Simulation summary

Formula & Space group & Case & Functional & Remark & WF [eV] \\
\hline
Ti-W-Ag-Al compound TiW$_2$AgAl$_5$ & Fmm2 & (010) surface plane, 20.2 Å film & WC & - & 4.3 \\
calcium tin nitride Ca$_4$Sn$_2$N & I4$_1$/amd & (001) surface plane, 7.2 Å film & r2SCAN & - & 3.3 \\
ZrPd2Al5 & I4/mmm & (100) surface, 4.1 Å film & BEEF-vdW & - & 4.5 \\
niobium silver fluoride Nb$_2$AgF$_{12}$ & P$\bar{1}$ & ultrathin sheet, 1 layer & r2SCAN-L & - & 8.4 \\
USiSe & I4/mmm & (100) surface, 7.7 Å film & MS-B86bl & - & 3.9 \\
nickel silver tin antimonide Ni$_3$AgSn$_2$Sb & Cm & (010) surface plane, 6.2 Å film & r2SCAN & - & 4.4 \\
W-Rh compound WRh$_5$ & Amm2 & (010) surface plane, 8.2 Å film & r2SCAN & - & 4.5 \\
Hf-Au compound Hf$_3$Au$_5$ & P4/mmm & (110) surface plane, 12.4 Å film & r2SCAN & - & 4.5 \\
Ag-Al compound Ag$_3$Al & P$\bar{6}$m2 & (11$\bar{2}$0) surface plane, 4.3 Å film & r2SCAN & - & 4.5 \\
(001)-oriented Zr$_8$CN$_2$ surface & C2/m & 4.9 Å film & PBEsol & - & 3.8 \\
Ag-In compound Ag$_8$In & I4/mmm & (001) surface plane, 6.2 Å film & r2SCAN & - & 4.2 \\
Ir-Rh compound Ir$_5$Rh$_4$ & Immm & (010) surface plane, 8.1 Å film & PBEsol & - & 4.9 \\
(11$\bar{2}$0)-oriented ordered ScP$_{0.5}$As$_{0.5}$ surface & R$\bar{3}$m & 9.4 Å film & PBEsol & - & 4.3 \\
PdSeO3 & - & H substituting for O (3-fold site) in a sheet, 1 in 18 & vdW-DF-C09 & doubtful & 4.9 \\
Rh-Pt-Ni-Al compound RhPt$_2$Ni$_2$Al$_5$ & - & thin (110)-oriented layer, about 8 Å thick (on the ordered crystal's own axes), with Ag for the outermost Pt & PBEsol & - & 4.8 \\
Sc-Rh-Pd-Au compound Sc$_4$RhPd$_2$Au & R$\bar{3}$m & (10$\bar{1}$0) surface plane, 6.7 Å film & HSE06 & - & 3.3 \\
Hf3Si & - & (111) film, about 7 Å thick & HSE06 & doubtful: this k-mesh is coarse for a metal & 4.1 \\
Au-Ag-Sn compound Au$_5$Ag$_6$Sn & Immm & (001) surface plane, 12.3 Å film & r2SCAN & - & 4.4 \\
ZrTiNi2Ge2 & R3m & (11-20) surface, 6.0 Å film & r2SCAN & - & 4.1 \\
rhodium nickel silicide RhNiSi$_4$ & R$\bar{3}$m & (11$\bar{2}$0) surface plane, 3.9 Å film & HSE06 & - & 4.7 \\
hafnium nickel germanide HfNiGe & Pnma & (100) surface plane, 12.9 Å film & HSE06 & - & 4.6 \\
zirconium monotelluride & P4/nmm & ultrathin sheet, 2 layers & rVV10 & - & 3.8 \\
ordered In$_{0.25}$Ga$_{0.75}$ & - & thin (100)-oriented layer, about 8 Å thick ({110} on the underlying tetragonal axes), with Pd for the outermost Ga & HSE06 & - & 3.9 \\
nickel tin antimonide Ni$_2$SnSb & Pmmn & (001) surface plane, 13.5 Å film & PBEsol & - & 4.4 \\
hafnium vanadium germanide HfVGe & P4/nmm & (001) surface plane, 14.4 Å film & PBEsol & - & 3.1 \\
NbMo & Fd-3m & (311) surface, 7.7 Å film & PBEsol & - & 4.0 \\
Ag4Al5 & P-1 & (100) surface, 4.0 Å film & HSE12 & - & 4.2 \\
Ti3Ru3Ni2Al2 & Amm2 & (010) surface, 6.2 Å film & r2SCAN & - & 4.6 \\
(11$\bar{2}$0)-oriented ordered Sr$_{0.5}$Ca$_{0.5}$F surface & R$\bar{3}$m & 12.3 Å film & SOGGA & - & 2.3 \\
Ba-Sr-Ca compound Ba$_4$Sr$_4$Ca$_5$ & I4/m & (101) surface plane, 16.5 Å film & r2SCAN & - & 2.6 \\
Mn4CuAl5 & P4/mmm & (110) surface, 7.8 Å film & r2SCAN & doubtful & 4.6 \\
Rh-Cu compound RhCu$_5$ & C2/m & (010) surface plane, 3.6 Å film & r2SCAN & - & 4.8 \\